DFT results

r²SCAN+rVV10 predicts that the (2 1 -1) Br$_{6}$CaCs$_{2}$Sn surface (P2$_{1}$/c, monoclinic) has a surface energy of 0.3 J/m^2.

r2SCAN gives the (0001) Al$_{6}$Ni$_{3}$Ru$_{2}$ surface (P-3m1, trigonal) (no spin) a surface energy of 1.9 J/m^2.

r2SCAN gives the (0 0 1) C$_{7}$Sc$_{6}$Ta$_{2}$ surface (C2/m, monoclinic) a surface energy of 1.6 J/m^2.

r2SCAN predicts that the (1 1 0) BeInN$_{3}$Si surface (Cc, monoclinic) (remark: may be polar) has a surface energy of 2.0 J/m^2.

r²SCAN+rVV10 gives the (4-3-11) surface of Sr6MgTh6F30 (R-3) a surface energy of 0.8 J/m^2.

r2SCAN predicts that the (01-12) CrN$_{4}$Si$_{2}$ surface (R3m, rhombohedral) (remark: may be polar) has a surface energy of 2.7 J/m^2.

r2SCAN gives the (0 0 1) Ba$_{2}$PdSn surface (Pmmn, orthorhombic) (another cut) a surface energy of 0.4 J/m^2.

r2SCAN predicts that the (0001) Hf$_{2}$N surface (P-3m1, trigonal) has a surface energy of 2.4 J/m^2.

r2SCAN gives the (11-20) surface of Ta3NbN4 (P-62m) a surface energy of 2.9 J/m^2.

r²SCAN+rVV10 gives the (01-17) surface of Mg2Al2Si6C7O3 (P-3m1) (remark: may be polar) a surface energy of 3.0 J/m^2.

r2SCAN predicts that the (3 3 1) FeN surface (F-43m, cubic) (remark: may be polar) has a surface energy of 1.8 J/m^2.

r2SCAN predicts that the (111) surface of kappa-Co3AlC (Pm-3m) has a surface energy of 2.4 J/m^2.